First-principles data

Zr5Ru4In (P4/mmm), +1.2% uniaxial strain along [100] by mBEEF => elastic strain energy 1.993 meV/atom, longitudinal stress in uniaxial tension (+) or compression (−) 3.156 GPa
Pb3Ge2Sn (I-4m2), -2.25% biaxial strain in the (001) plane, other dimensions held by PET-MAD-S 1.6 (machine-learned potential) => elastic strain energy 10.77 meV/atom, mean in-plane normal stress in the tension-positive convention -2.360 GPa
tetragonal calcium titanate, uniaxial ε_[001] = -2.25%, ε⊥ = 0 by rigid-ion Morse (force field) => elastic strain energy 6.076 meV/atom, longitudinal stress in uniaxial tension (+) or compression (−) -7.979 GPa
C2H6N10O2 (P-1), under biaxial strain of +2% in the (001) plane, other dimensions fixed by r²SCAN+D3(BJ) => elastic strain energy 1.342 meV/atom, mean in-plane normal stress in the tension-positive convention 1.128 GPa
alpha-mercury sulfide, shear strain of +1.5% between the [1-100] and [11-20] directions by PET-MAD-S 1.6+D3(BJ) (machine-learned potential) => elastic strain energy 0.228 meV/atom, shear stress 0.212 GPa
dolomite CaMgC2O6 (R-3), uniaxial ε_[11-20] = +1.6%, ε⊥ = 0 by r²SCAN => elastic strain energy 1.755 meV/atom, longitudinal stress in uniaxial tension (+) or compression (−) 3.244 GPa
rubidium lithium molybdate (P31c), (0001) in-plane biaxial strain of -0.5% by PBEsol => elastic strain energy 0.246 meV/atom, mean in-plane normal stress in the tension-positive convention -0.227 GPa
RhCo3Ni2 (Amm2), (001) in-plane biaxial strain of +1.2% by MACE-MPA-0 (machine-learned potential) => elastic strain energy 3.740 meV/atom, mean in-plane normal stress in the tension-positive convention 4.219 GPa